Simulation summary

* gaseous Pd(MeCp)(allyl), name: (allyl)(methylcyclopentadienyl)palladium: binary-encounter-Bethe (BEB) theory on Hartree-Fock orbitals with an ωB97M-V threshold (remark: not checked against measurements) electron-impact ionization rate coefficient (Maxwellian electrons, kT = 2 eV) 1.5e-15 m³/s, electron-impact ionization rate coefficient (Maxwellian electrons, kT = 3 eV) 8.3e-15 m³/s, electron-impact ionization rate coefficient (Maxwellian electrons, kT = 5 eV) 4.2e-14 m³/s, electron-impact ionization rate coefficient (Maxwellian electrons, kT = 10 eV) 1.9e-13 m³/s
* gaseous LaH2(OH), name: dihydrido(hydroxo)lanthanum: binary-encounter-Bethe (BEB) theory on G0W0 levels//ωB97X-D3(BJ) (remark: not checked against measurements) electron-impact ionization rate coefficient (Maxwellian electrons, kT = 2 eV) 8.4e-16 m³/s, electron-impact ionization rate coefficient (Maxwellian electrons, kT = 3 eV) 4.9e-15 m³/s, electron-impact ionization rate coefficient (Maxwellian electrons, kT = 5 eV) 2.3e-14 m³/s, electron-impact ionization rate coefficient (Maxwellian electrons, kT = 10 eV) 9.1e-14 m³/s
* gaseous CdBr2, name: cadmium dibromide: binary-encounter-Bethe (BEB) theory on G0W0 levels//ωB97X-D3(BJ) (remark: not checked against measurements) electron-impact ionization rate coefficient (Maxwellian electrons, kT = 2 eV) 4.1e-16 m³/s, electron-impact ionization rate coefficient (Maxwellian electrons, kT = 3 eV) 3.4e-15 m³/s, electron-impact ionization rate coefficient (Maxwellian electrons, kT = 5 eV) 2.1e-14 m³/s, electron-impact ionization rate coefficient (Maxwellian electrons, kT = 10 eV) 1e-13 m³/s
* gaseous MnCl(CO)2, name: dicarbonylchloromanganese: binary-encounter-Bethe (BEB) theory on G0W0 levels//ωB97X-D3(BJ) (remark: not checked against measurements) electron-impact ionization rate coefficient (Maxwellian electrons, kT = 2 eV) 5e-16 m³/s, electron-impact ionization rate coefficient (Maxwellian electrons, kT = 3 eV) 3.2e-15 m³/s, electron-impact ionization rate coefficient (Maxwellian electrons, kT = 5 eV) 1.8e-14 m³/s, electron-impact ionization rate coefficient (Maxwellian electrons, kT = 10 eV) 8.9e-14 m³/s
* gaseous Ta(O)H2, name: dihydridooxotantalum: binary-encounter-Bethe (BEB) theory on G0W0 levels//ωB97X-D3(BJ) (remark: not checked against measurements) electron-impact ionization rate coefficient (Maxwellian electrons, kT = 2 eV) 3e-16 m³/s, electron-impact ionization rate coefficient (Maxwellian electrons, kT = 3 eV) 2.2e-15 m³/s, electron-impact ionization rate coefficient (Maxwellian electrons, kT = 5 eV) 1.3e-14 m³/s, electron-impact ionization rate coefficient (Maxwellian electrons, kT = 10 eV) 6e-14 m³/s
* gaseous MoO(OMe), name: methoxooxomolybdenum: binary-encounter-Bethe (BEB) theory on G0W0 levels//ωB97X-D3(BJ) (remark: not checked against measurements) electron-impact ionization rate coefficient (Maxwellian electrons, kT = 2 eV) 5e-16 m³/s, electron-impact ionization rate coefficient (Maxwellian electrons, kT = 3 eV) 3.3e-15 m³/s, electron-impact ionization rate coefficient (Maxwellian electrons, kT = 5 eV) 1.8e-14 m³/s, electron-impact ionization rate coefficient (Maxwellian electrons, kT = 10 eV) 8.6e-14 m³/s
* gaseous SbH2Br, name: bromodihydridoantimony: binary-encounter-Bethe (BEB) theory on G0W0 levels//ωB97X-D3(BJ) (remark: not checked against measurements) electron-impact ionization rate coefficient (Maxwellian electrons, kT = 2 eV) 4.2e-16 m³/s, electron-impact ionization rate coefficient (Maxwellian electrons, kT = 3 eV) 3.3e-15 m³/s, electron-impact ionization rate coefficient (Maxwellian electrons, kT = 5 eV) 1.9e-14 m³/s, electron-impact ionization rate coefficient (Maxwellian electrons, kT = 10 eV) 8.8e-14 m³/s
* gaseous NbS, name: niobium monosulfide: binary-encounter-Bethe (BEB) theory on G0W0 levels//ωB97X-D3(BJ) (remark: not checked against measurements) electron-impact ionization rate coefficient (Maxwellian electrons, kT = 2 eV) 1.5e-15 m³/s, electron-impact ionization rate coefficient (Maxwellian electrons, kT = 3 eV) 7.8e-15 m³/s, electron-impact ionization rate coefficient (Maxwellian electrons, kT = 5 eV) 3.4e-14 m³/s, electron-impact ionization rate coefficient (Maxwellian electrons, kT = 10 eV) 1.2e-13 m³/s
* gaseous BCl(OMe), name: chloro(methoxo)boron: binary-encounter-Bethe (BEB) theory on G0W0 levels//ωB97X-D3(BJ) (remark: not checked against measurements) electron-impact ionization rate coefficient (Maxwellian electrons, kT = 2 eV) 2.4e-16 m³/s, electron-impact ionization rate coefficient (Maxwellian electrons, kT = 3 eV) 1.9e-15 m³/s, electron-impact ionization rate coefficient (Maxwellian electrons, kT = 5 eV) 1.2e-14 m³/s, electron-impact ionization rate coefficient (Maxwellian electrons, kT = 10 eV) 6.5e-14 m³/s
* gaseous CF2=CFCH=CH2, name: 1,1,2-trifluoro-1,3-butadiene: binary-encounter-Bethe (BEB) theory on G0W0 levels//ωB97X-D3(BJ) (remark: not checked against measurements) electron-impact ionization rate coefficient (Maxwellian electrons, kT = 2 eV) 1.9e-16 m³/s, electron-impact ionization rate coefficient (Maxwellian electrons, kT = 3 eV) 1.5e-15 m³/s, electron-impact ionization rate coefficient (Maxwellian electrons, kT = 5 eV) 1e-14 m³/s, electron-impact ionization rate coefficient (Maxwellian electrons, kT = 10 eV) 6.2e-14 m³/s
* gaseous ZnMe(OtBu), name: (tert-butoxo)(methyl)zinc: binary-encounter-Bethe (BEB) theory on G0W0 levels//ωB97X-D3(BJ) (remark: not checked against measurements) electron-impact ionization rate coefficient (Maxwellian electrons, kT = 2 eV) 3.8e-16 m³/s, electron-impact ionization rate coefficient (Maxwellian electrons, kT = 3 eV) 3.3e-15 m³/s, electron-impact ionization rate coefficient (Maxwellian electrons, kT = 5 eV) 2.3e-14 m³/s, electron-impact ionization rate coefficient (Maxwellian electrons, kT = 10 eV) 1.3e-13 m³/s
* gaseous SnCl3(dmae), name: trichloro(2-dimethylaminoethoxo)tin: binary-encounter-Bethe (BEB) theory on G0W0 levels//ωB97X-D3(BJ) (remark: not checked against measurements) electron-impact ionization rate coefficient (Maxwellian electrons, kT = 2 eV) 5.3e-16 m³/s, electron-impact ionization rate coefficient (Maxwellian electrons, kT = 3 eV) 5e-15 m³/s, electron-impact ionization rate coefficient (Maxwellian electrons, kT = 5 eV) 3.5e-14 m³/s, electron-impact ionization rate coefficient (Maxwellian electrons, kT = 10 eV) 1.9e-13 m³/s